Simulation summary

Compound, Symmetry, System, Theory, Remark, Result
adsorbed Au monomer on W(110) stretched biaxially by 3%, -, -, RPBE, the same calculation in r2SCAN+rVV10 missed its lab check on metal adatoms, atomic adsorption energy with respect to the isolated atom (negative means binding) -3.272 eV
hydroxylated (-111) surface of monoclinic HfO2 with 2.3 terminal and 2.3 bridging OH groups per nm², -, "C atom (in C4FeO4; bonded to O and Fe; one of 4 alike) of the adsorbed product of the step Fe(CO)5 → Fe(CO)4* + CO, surface concentration Γ = 0.76 nm⁻²", r²SCAN on r²SCAN+rVV10 geometries, "the product may have lower forms; less sure, as electrons probably drifted into a level that the hole pulls down", "Q_Bader of C (final state, incl. core-hole charge) 0.30 e; gain in QTAIM electron population of the adsorbate due to the core hole (exaggerates the charge transfer) 0.20"
ZrO2, Pca21, "Rh on Zr's site, in the growth that favours it most, with chemical potentials relative to the elements of -0.32 eV for Rh and -8.63 eV for Zr", r²SCAN with HSE06 band edges, an unsure finite-size correction; not checked against measurements, formation energy at the VBM for charge state -5 20.55 eV
clean (100) surface of TiN, -, "Cl atom (bonded to Ti of the surface) of the adsorbed product of the step TaCl5 → TaCl4* + Cl*, surface concentration Γ = 0.86 nm⁻²", RPBE ΔSCF on r²SCAN+rVV10 geometries, "its lab check passed, but had no case like this; the product may have lower forms", "Cl 2p3/2 BE (vs. E_F, one-point calibration to experiment) 197.90 eV"
one substitutional scandium atom on the molybdenum sublattice 1.2 Å below the hexagonal MoSi2(10-11) surface terminated by silicon, -, -, RPBE on rescaled rev-vdW-DF2 geometries, the same calculation in rev-vdW-DF2 missed its lab check on pure metals, "ΔE_sub (Sc from Sc(s), Mo to Mo(s)) -0.23 eV; E_seg (vs. equivalent site 4.6 Å deep, negative when this site is preferred) -0.87 eV"
V_O + N near the interface of a-SiO2 on a-InGaZnO4 (model 2), -, "1.2 Å deep in a-InGaZnO4, measured from interface 1", HISS, one site in one model; the defect moves or rebonds away from this site; a nearby site is lower; a lower state of another sort isn't counted; a lower structure may be missing; an unsure charge correction; its depth differs with its charge; not checked against measurements, "passivation reaction energy referenced to N2 molecules, with the Fermi level at mid-gap of amorphous InGaZnO4 (negative = exothermic) 1.31 eV; energy change on passivation from NH3, evolving 3/2 H2, with the Fermi level at midgap of amorphous InGaZnO4 (exothermic < 0) 2.53 eV"
amorphous In-Zn mixed oxide with a molar In-to-Zn ratio of 1:2, -, "Zn atom (bonded to 4 O; 2.65 Å from the defect) at interstitial H (charge -1; as a hydroxyl; nearest metals Zn at 2.2 Å, Zn at 2.4 Å, Zn at 2.5 Å, Zn at 2.5 Å and Zn at 2.6 Å)", HSE06 on r²SCAN geometries, "such values missed their lab check; a learned potential made the glass; it may ionize in a larger cell; metals trap two of the electrons, and in HSE06 such forms are almost never as stable as charge +1; includes a lasting rearrangement of the glass", zinc-67 quadrupolar coupling C_Q -15.1 MHz
ruthenium, P63/mmc, "ordered alloy formed by replacing 1 out of every 16 Ru atoms with Nb, neutral Ru15Nb supercell, space group P-6m2, uniaxial tension along [0001], all other stress components relaxed", r2SCAN, -, stored elastic energy at 11.1% elongation 224.0 meV/atom; stored elastic energy at 12.5% elongation 268.5 meV/atom; stored elastic energy at 15% elongation 345.0 meV/atom
amorphous In-Zn mixed oxide with a molar In-to-Zn ratio of 1:5, -, "Zn atom (neighbours O at 1.93, 1.94, 1.96 and 2.08 Å; nearest metal Zn at 2.67 Å; 3.89 Å from the defect) at interstitial H (charge +1; as a hydroxyl; nearest metals Zn at 2.4 Å, Zn at 2.5 Å, Zn at 2.5 Å, Zn at 2.6 Å and Zn at 2.6 Å)", r2SCAN, such values missed their lab check; a learned potential made the glass; includes a lasting rearrangement of the glass, zinc-67 quadrupolar coupling C_Q 15.3 MHz; η (EFG) 0.31
SiH2I adsorbed on the PF3-precovered Si-terminated NiSi2(111) surface (1.7 PF3/nm²), -, slab area 1.15 × 10⁻¹⁴ cm² per cell, r²SCAN+rVV10//rev-vdW-DF2, the same calculation in rev-vdW-DF2 missed its lab check on clean surfaces; an adsorbed state may be short-lived, "E_form (ref. SiH4(g), HI(g), H2(g)) -1.79 eV; ΔE_ads relative to the clean surface (positive = weaker adsorption) -0.10 eV"
bare Cu(111), -, "surface Cu atom (bonded to 9 Cu, and to S of the adsorbate; 0.1 Å above the adsorbate-free surface's top heavy atom; one of 2 alike) beside intact adsorbed Et2S, coverage 1.14 per nm²", RPBE ΔSCF on r²SCAN+rVV10 geometries, "its lab check passed, but had no case like this", "Cu 2p3/2 BE (vs. E_F, one-point calibration to experiment) 932.82 eV; E_B(Cu 2p3/2) − E_B(substrate Cu 2p3/2) 0.01 eV"
"Cl adsorbed on clean Si(111)-2×2 (adatom and rest-atom structure), 3.9 atoms/nm²", -, "reaction Cl(g) → Cl(surface), periodic surface cell, 1.53 nm² in area", HSE06//r²SCAN+rVV10, r2SCAN+rVV10 missed its lab check on metals, mean energy change of the reaction on going from zero to this coverage -3.99 eV